Calculations on BaSrCo2O6 (P-6m2) with r²SCAN+U yield a computed VBM–CBM gap of 1.35 eV. Experiment gives Sr2FeNbO6 (cubic double perovskite, Fm-3m) a band gap of 2.06 eV. With r2SCAN, we obtain for Sr2FeNbO6 (C2/m) a computed VBM–CBM gap of 1.76 eV. Calculations on Cu2YO4 (C2/c) with r2SCAN yield a computed VBM–CBM gap of 0.40 eV. Calculations on Be2Cs2O3 (P2_1/c) with HSE06 yield a computed VBM–CBM gap of 4.76 eV. With r2SCAN, we obtain for VFeMgO5 (C2/c) a computed VBM–CBM gap of 1.19 eV. Calculations on Rb3(BF4)(BH4)2 (Imm2) with HSE06 yield a computed VBM–CBM gap of 7.50 eV. With PBE, we obtain for Mn4CoNi3Te4 (P-43m) a computed VBM–CBM gap of 0.00 eV. With HSE06, we obtain for Ag2NaPS4 (I-42m) a computed VBM–CBM gap of 2.75 eV. Calculations on Na7K5O6 (P1) with HSE06 yield a computed VBM–CBM gap of 3.11 eV. With HSE06, we obtain for Ag3AsSe3 (R3c) a computed VBM–CBM gap of 1.47 eV. With HSE06, we obtain for BaLi2SiS4 (I-42m) a computed VBM–CBM gap of 3.69 eV. Calculations on lithium aluminum telluride (P3m1) with HSE06 yield a computed VBM–CBM gap of 1.24 eV.